crystal; symmetry; system; functional; remark; IP [eV]
ZnGeN2; R3m; (11-20) surface, 8.0 Å film; HSE; -; 6.1
BaBrHO; Pnma; (010) face, film thickness 10.8 Å; GGA-PBEsol; -; 5.8
Al2Ga2InP5; Cm; (010) face, film thickness 7.8 Å; MS0; -; 5.8
Br3NiRb; P63/mmc; (10-10) face, film thickness 6.3 Å; optPBE-vdW; not the ground state; 5.1
Ag2S2Sr; P-3m1; (0001) face, film thickness 20.7 Å; HLE17; doubtful: the run may have ended in a false, metastable or unconverged electronic or spin state; 5.7
Ag2KSbSe4; I-42m; (100) face, film thickness 17.5 Å; MS1; -; 4.9
S3Sb6Se2Te4; Cm; free-standing 2D crystal, number of layers: 2; HSE06+D3; doubtful; 5.1
ordered Cd0.5Hg0.5S; I-42d; (110) face, film thickness 8.3 Å; HSE; -; 6.3
Ga4In2S3Te3; Cm; free-standing 2D crystal, 1L nanosheet; r2SCAN+D3(BJ)-ATM; doubtful; 5.8
Cd3S3TeZn; Cm; (010) face, film thickness 8.3 Å; r²SCAN; -; 6.1
GaIn2PSb2; I-4m2; (100) face, film thickness 4.4 Å; GGA-PBEsol; -; 4.7
F6SnSr; Fm-3m; (001) face, film thickness 17.5 Å; r²SCAN; -; 9.5
O6Os2Sr; P-31m; (10-11) face, film thickness 6.8 Å; HISS+SOC; -; 5.0
Ge3SeSn2Te4; Imm2; (100) face, film thickness 8.4 Å; optPBE-vdW; -; 4.5
Br3CsIn; R-3; (10-10) face, film thickness 9.4 Å; r²SCAN; -; 5.8
S2TeZn3; Imm2; (100) face, film thickness 9.9 Å; r²SCAN; -; 5.9
AgF6K; R-3m; (11-20) face, film thickness 7.7 Å; mBEEF; -; 10.5
Ba2H3I; P-3m1; (11-20) face, film thickness 6.7 Å; DFT-LDA; -; 3.8
GeSiO4; P-421m; (001) surface, 5.6 Å film; revTPSS; -; 8.0
AgI4Li2Na; I-42m; (100) face, film thickness 16.5 Å; DFT-LDA; -; 5.9
MoReS4; Pm; sheet, 1 layer; rVV10; -; 4.9
Si2Te; Cmcm; free-standing 2D crystal, 1L nanosheet; HSE; -; 4.4
La2O7Ti2; C2/m; (110) face, film thickness 17.3 Å; r²SCAN; -; 6.4
Ba2I2MgS2; I4/mmm; (100) face, film thickness 12.4 Å; HISS; -; 5.3
Al4P2AsSb; P3m1; (11-20) surface, 8.0 Å film; BEEF-vdW; -; 5.4
HLaO; R-3m; (11-20) face, film thickness 6.0 Å; r2SCAN+D4+SOC; -; 3.9
AuBa2P; -; (110)-oriented film, around 8 Å in thickness, indices relative to the ordered structure's axes; HSE; -; 3.0
BiGaO3; P21/c; (001) face, film thickness 3.8 Å; mBEEF; -; 6.3
Ca3N6W2; -; (101)-oriented film, around 8 Å in thickness, indices relative to the ordered structure's axes, outermost N exchanged for As; r²SCAN; -; 5.1
O3PdRa2; Immm; (001) face, film thickness 13.5 Å; r²SCAN; -; 2.1
Au5BiS4; P-1; (100) face, film thickness 12.1 Å; GGA-PBEsol; -; 5.2
CdPb2SeTe2; Imm2; (010) face, film thickness 9.3 Å; MS-PBEl; -; 4.4